Task: estimate the r2SCAN+rVV10 result for ZrCu (space group P21/m).
Answer: calculated band gap 0.00 eV

Task: estimate the r²SCAN result for HfZr5C5 (space group C2/m) (spin polarisation off).
Answer: calculated band gap 0.00 eV

Q: What does HSE06 with spin-orbit coupling give for TlNi3S3 (space group P63/m)?
A: The calculated band gap is 0.00 eV.

Q: What does r²SCAN give for ScPd2In4 (space group P4/mmm)?
A: The calculated band gap is 0.00 eV.

Q: What does r2SCAN+U give for Sr16Co7MnTe8O48 (space group P-1)?
A: The calculated band gap is 1.98 eV.

Task: estimate the HSE06 result for GaAl3Sb4 (space group I-42m).
Answer: calculated band gap 1.45 eV

Q: What does DD-r2SCANH with spin-orbit coupling give for In2AlAs3 (space group I-4m2)?
A: The calculated band gap is 1.15 eV.

Task: estimate the HSE06 result for In2Se3 (space group P-3m1).
Answer: calculated band gap 0.61 eV
When In2Se3 (α) is measured, the band gap is 1.2 eV.